{"formula": "ordered Ge0.5Si0.5O2(110) surface", "sg": "C2221", "case": "10.0 Å thick layer", "xc": "DFT-r2SCAN", "ionization energy [eV]": 8.42}
{"formula": "GaAlP2", "sg": "R3m", "case": "(11-20) surface, 9.6 Å film", "xc": "PW91", "ionization energy [eV]": 5.58}
{"formula": "W2MoS5Se", "case": "S_W^{0} (next to 5 S and 1 Se) in a sheet, 27-atom host supercell", "xc": "DFT-PBE", "remark": "doubtful", "ionization energy [eV]": 5.21}
{"formula": "ordered Sc0.8Al0.2N(010) surface", "sg": "Immm", "case": "4.4 Å thick layer", "xc": "DFT-PBEsol", "ionization energy [eV]": 3.58}